Calculated properties

TM predicts that nitrogen replacing oxygen in Al$_2$CO (No. 122) (1 in every 8 substituted) has a substitution energy of 3.90 eV. r2SCAN meta-GGA predicts that a (010)-oriented surface of CoNiAs (No. 62) (7.0 Å thin film) has a density of states within about 0.2 eV of the Fermi level of 0.682 states/eV per atom. ωB97X predicts that Sb substituting for Se in Cd3S2Se (Fdd2) (1 in 4) (remark: doubtful) has a net spin moment of the cell of 0.500 μB and a largest spin moment on one atom of 0.213 μB. DFT (PBEsol) gives ZrTaIr$_2$ (No. 123) a volume of 16.5 Å³/atom. DFT-LDA predicts that the (001) surface of MnGeO3 (C2/c) (7.7 Å film) (remark: not the ground state) has a largest spin moment on one atom of 4.582 μB. rev-vdW-DF2 predicts that a 2D sheet of Hf$_3$Ti$_2$Se$_8$Te$_2$ (No. 8) (1 ML) (remark: doubtful) has a work function of 5.26 eV. HSE06 hybrid DFT predicts that a 2D sheet of W$_4$MoS$_6$Te$_4$ (remark: doubtful) has an electron affinity of 3.41 eV. DFT (PBEsol) gives a neutral Co-on-Ni antisite in CoNi (P-3m1) (36-atom cell) a density of states within about 0.4 eV of the Fermi level of 1.063 states/eV per atom, a spin polarisation near the Fermi level of -61.70 %, a net spin moment of the cell of 41.94 μB and a largest spin moment on one atom of 1.732 μB. HSEsol+SOC predicts that a (001)-oriented film of CuBiO$_3$ (approximately 13 Å thick, indexed in the ordered unit cell, with As on the outermost Bi sites) has a calculated smallest direct gap of 1.787 eV. MS-PBEl predicts that a neutral missing zinc atom (site 2 of 2) in MgHgZnS$_3$ (No. 156) (48-site supercell) (remark: doubtful: the moment doesn't fit the electron count, so bands are partly filled on this k-mesh) has a net spin moment of the cell of 1.557 μB and a largest spin moment on one atom of 0.224 μB. MS-PBEl gives a neutral missing palladium atom in Mg$_2$Pd (No. 141) (supercell of 48 atoms, under magnesium-rich conditions) (remark: doubtful: it includes the strain energy of another functional's geometry) a defect formation energy of 0.29 eV. WC gives a (101)-oriented film of Nb$_4$CrSi$_3$ (~9 Å thick) a density of states within about 0.2 eV of the Fermi level of 0.665 states/eV per atom.